Calculated properties

According to DFT (PBEsol), an O_N center in tantalum mononitride (TaN) (P-3m1) (under -1.5% of biaxial strain in the (0001) plane, 1 in 18) has a mean density of states in a window of roughly ±0.4 eV centred on E_F of 0.247 states/eV per atom. According to RPBE, TiTaCo6 (P4/mmm) has a mean density of states in a window of roughly ±0.4 eV centred on E_F of 1.317 states/eV per atom. According to DFT-LDA, an As_Sn center (10-fold site) in ZrTiSn2 (Pmn2_1) (1 in 16) has a mean density of states in a window of roughly ±0.4 eV centred on E_F of 0.580 states/eV per atom. At the DFT (PBE) level, a neutral Sn_I center in Sn6As3I2Cl (C2/m) (36-atom cell) shows a mean density of states in a window of roughly ±0.4 eV centred on E_F of 0.263 states/eV per atom. At the DFT (PBE) level, InGaAsSb (R3m) shows a mean density of states in a window of roughly ±0.4 eV centred on E_F of 0.117 states/eV per atom. At the DFT (PBEsol) level, a Cl_O center (site 5 of 5) in HfWO5 (Pm) (1 in 20) shows a mean density of states in a window of roughly ±0.4 eV centred on E_F of 0.074 states/eV per atom. At the DFT (r2SCAN) level, Ti substituting for Sc in ScVC2 (R-3m) (25% Ti) shows a mean density of states in a window of roughly ±0.4 eV centred on E_F of 0.270 states/eV per atom. According to PBE+D3(BJ), a neutral W_Mo center (site 2 of 2) in WMo2ReS8 (Pmm2) (24-atom cell) (remark: doubtful: the cells may differ in a second way, such as a distortion that only some of them made, so their differences needn't come from the stated change) has a mean density of states in a window of roughly ±0.4 eV centred on E_F of 0.159 states/eV per atom. At the DFT (PBE) level, a sheet of Mo3Nb2VS12 (remark: doubtful) shows a mean density of states in a window of roughly ±0.4 eV centred on E_F of 0.466 states/eV per atom. According to DFT (PBE), In4As3N (P-43m) has a mean density of states in a window of roughly ±0.4 eV centred on E_F of 0.138 states/eV per atom and an energy of mixing ΔE_mix (reference states: InN and InAs, both in space group F-43m) of 125.8 meV/atom. According to DFT (PBEsol), TiGeSi (P2/c) has a mean density of states in a window of roughly ±0.4 eV centred on E_F of 0.358 states/eV per atom. According to PW91, a Mn_Fe center in Heusler VFe2Al (1 in 16) has a mean density of states in a window of roughly ±0.4 eV centred on E_F of 0.342 states/eV per atom. According to SCAN, MoSiC2 (R3m) has a mean density of states in a window of roughly ±0.4 eV centred on E_F of 0.439 states/eV per atom. At the SCAN level, famatinite-type Cu3AsSe4 shows a mean density of states in a window of roughly ±0.4 eV centred on E_F of 0.323 states/eV per atom. At the DFT (r2SCAN) level, TiMo2TaS8 (Pmm2) shows a mean density of states in a window of roughly ±0.4 eV centred on E_F of 0.447 states/eV per atom. At the DFT (PBE) level, BeGeAsP (Pm) shows a mean density of states in a window of roughly ±0.4 eV centred on E_F of 0.065 states/eV per atom.